Formula & System & Method & Remark & Reaction energy for returning the most weakly bound molecule to the layer [eV] \\
\hline
clean W(110) & full inhibitor layer of hexamethyldisilazane (bound by SiMe3(NHSiMe3) → Si2C6H18N* + ½ H2), inhibitor coverage 2.0 nm⁻² (molecules), 1.48 nm² cell & optB88-vdW//r2SCAN+rVV10 & r2SCAN+rVV10 missed its lab check on layers' densities and losses; a molecule has in effect broken; other bonds change too & -1.20 \\
amorphous-like RuO2 layer on Ru(0001) with 3.8 surface OH per nm² (modelling Ru's native oxide) & full inhibitor layer of aniline (bound by aniline + OH* → C6H6N* + H2O), inhibitor coverage 3.8 nm⁻² (molecules), 1.57 nm² cell & rev-vdW-DF2//r2SCAN+rVV10 & r2SCAN+rVV10 missed its lab check on layers' densities and losses; its electronic state is in doubt; one patch of a glass that a learned potential made; sensitive to the site; the layer with a gap isn't in its best packing & -0.62 \\
wz-CoO(0001) with 5.7 bridging OH nm⁻², as a model of the native oxide on cobalt & full inhibitor layer of butylphosphonic acid (bound by BuPO3H2 → PC4H10O3* + H*), inhibitor coverage 2.8 nm⁻² (molecules), 1.40 nm² cell & optB88-vdW//r2SCAN+rVV10 & r2SCAN+rVV10 missed its lab check on layers' densities and losses; some protons have moved; the layer with a gap isn't in its best packing; this method nearly closes the oxide's gap & -2.65 \\
amorphous SiO2 with 4.1 OH per nm² & full inhibitor layer of isopropanol (bound by iPrOH → C3H7O* + H*, opening a bond of the surface), 1.45 nm² cell, 1.4 molecules per nm² & HSE06-D3(BJ)//r2SCAN+rVV10 & r2SCAN+rVV10 missed its lab check on layers' densities and losses; one more molecule would fit; one patch of a glass that a learned potential made; sensitive to the site; the layer with a gap isn't in its best packing; the slab has a lower form; this layer may not form & -2.12 \\
clean Ru(0001) & full inhibitor layer of chlorotrimethylsilane (bound by SiMe3Cl → SiC3H8Cl* + ½ H2), inhibitor coverage 1.9 nm⁻² (molecules), 1.57 nm² cell & optB88-vdW//r2SCAN+rVV10 & r2SCAN+rVV10 missed its lab check on layers' densities and losses; a denser layer of further products may form; a molecule has in effect broken; another form might fill its gaps; other bonds change too & 0.47 \\